Crystal	Space group	Functional	Remark	Magnetization M [Bohr magnetons per atom]	measured
Cl$_{2}$·H$_{2}$O	P2$_{1}$, no. 4	PBE+D3	-	0.00	-
BaMo(PO4)2	C2/m	r2SCAN+rVV10	-	0.00	-
Li$_{2}$Eu$_{2}$H$_{5}$F	P4/mmm, no. 123	r2SCAN meta-GGA	-	1.40	-
BaTeBr6	R-3	rev-vdW-DF2	-	0.00	-
Gd2Sn	P63/mmc	r2SCAN meta-GGA	-	5.33	-
ScPt$_{2}$Sn$_{2}$ intermetallic	P6$_{3}$/mmc, no. 194	r2SCAN meta-GGA	-	0.00	-
Ba$_{2}$AuTl intermetallic	Cmcm, no. 63	r2SCAN meta-GGA	-	0.00	-
Cs2PdBr5	I4mm	HSEsol	-	0.00	-
La4ZrSb5	I4/m	r2SCAN meta-GGA	-	0.00	-
titanium copper arsenide (Ti$_{5}$Cu$_{3}$As$_{6}$)	P-3m1, no. 164	r2SCAN meta-GGA	-	0.00	-
RuFe2Cl6	#12	r2SCAN+rVV10	-	0.00	-
Ni$_{2}$Ta$_{7}$C$_{4}$S$_{6}$	R-3m, no. 166	r2SCAN+rVV10	-	0.00	-
vanadium antimonide (VSb)	Cmcm, no. 63	GGA-PBE	-	0.00	-
GdGa2	P42/mmc	r2SCAN meta-GGA	-	0.02	-
scandium zinc antimonide (Sc$_{5}$ZnSb$_{3}$)	P6$_{3}$/mcm, no. 193	GGA-PBEsol	the magnetic order is undecided	0.07	-
CuAlGeSe$_{4}$	I-4, no. 82	HSE06 hybrid DFT	-	0.00	-
KNi$_{2}$GeP	Cm, no. 8	r2SCAN meta-GGA	-	0.00	-
Ru2CrGe	Fm-3m	GGA-PBE	-	0.00	-
ZnMn4O5	I-4	r2SCAN+U	-	0.00	-
MgMn$_{2}$ intermetallic	P6$_{3}$/mmc, no. 194	r2SCAN meta-GGA	-	0.00	-
SrZnB$_{2}$O$_{5}$	C2, no. 5	GGA-PBE	-	0.00	-
MnAu$_{4}$ intermetallic	P-3m1, no. 164	r2SCAN meta-GGA	-	0.00	MnAu4 (I4/m): saturation moment per atom 0.83 μB (macroscopic magnetization)
Cs5Pd2Pb8	Cmmm	r2SCAN+rVV10	-	0.00	-
rubidium silver manganese iodide (RbAgMnI$_{4}$)	I-4, no. 82	r2SCAN+U	-	0.00	-